Computed values

When the (30-1) face of Zr7Na2N10 (C2/m, No. 12) is calculated with r²SCAN, the surface energy σ is 1.22 J/m². When the (001) surface of Pt5CuAs (P4/mmm) is calculated with r2SCAN+rVV10, the surface energy σ is 1.29 J/m². When the (112) face of HfRh2Ge (I4/mmm, No. 139) is calculated with r²SCAN, the surface energy σ is 1.53 J/m². We ran r²SCAN on the (021) surface of MoRe2B (Cmcm) and found that its surface energy σ is 3.51 J/m². When the (110) face of ordered Sn0.025Ge0.625Si0.35 (P-4, No. 81) is calculated with r²SCAN, the surface energy σ is 1.26 J/m². When the (10-1) face of CaMo2SiO12P2 (C2/c, No. 15) is calculated with r2SCAN+rVV10, the surface energy σ is 1.04 J/m². When the (211) face of SrSiAs2 (I-42d, No. 122) is calculated with r²SCAN, the surface energy σ is 0.70 J/m². When the (110) face of Ti2PtMg2O8 (C2/m, No. 12) is calculated with r²SCAN, the surface energy σ is 1.08 J/m². When the (010) face of TaTiB3 (Cmcm, No. 63) is calculated with r²SCAN, the surface energy σ is 4.01 J/m². When the (110) face of GaAgSc2 (Fm-3m, No. 225) is calculated with r²SCAN, the surface energy σ is 1.33 J/m². When the (110) face of Pd4Li (I4/m, No. 87) is calculated with r²SCAN, the surface energy σ is 1.50 J/m². We ran r2SCAN+rVV10 on the (210) surface of AgBiS2 (P4/mmm) (remark: perhaps lowered by a distortion) and found that its surface energy σ is 0.44 J/m². When the (010) face of Nb7RuHfCuO21 (P1, No. 1) is calculated with r²SCAN, the surface energy σ is 1.09 J/m². We ran r²SCAN on the (11-1) face of Dy14In2O25 (P1, No. 1) and found that its surface energy σ is 1.06 J/m². When the (001) face of CoMnB2 (P-1, No. 2) is calculated with r²SCAN, the surface energy σ is 2.16 J/m². When the (221) surface of L12 LaPb3 (Pm-3m) is calculated with r²SCAN, the surface energy σ is 0.56 J/m². When the (11-1) face of Cs2Hg2I4Br2·H2O (Pc, No. 7) is calculated with r2SCAN+rVV10, the surface energy σ is 0.23 J/m². When the (10-1) face of SF8 (C2/c, No. 15) is calculated with r2SCAN+rVV10, the surface energy σ is 0.10 J/m². When the (130) face of PdB (Cmcm, No. 63) is calculated with r²SCAN, the surface energy σ is 1.06 J/m². We ran r2SCAN+rVV10 on the (211) surface of Re2OsGeAs6 (I4/mmm) and found that its surface energy σ is 1.07 J/m². When the (101) face of Al2MgTe4 (I-4, No. 82) is calculated with r2SCAN+rVV10, the surface energy σ is 0.58 J/m². We ran r²SCAN on the (201) face of Si15C17 (P-42m, No. 111) (remark: may be polar) and found that its surface energy σ is 3.12 J/m². When the (11-20) face of Ga4Sc2O9 (P-3c1, No. 165) is calculated with r²SCAN, the surface energy σ is 1.14 J/m². We ran r²SCAN on the (112) face of V2NbSi (P4_2/mmc, No. 131) and found that its surface energy σ is 2.16 J/m².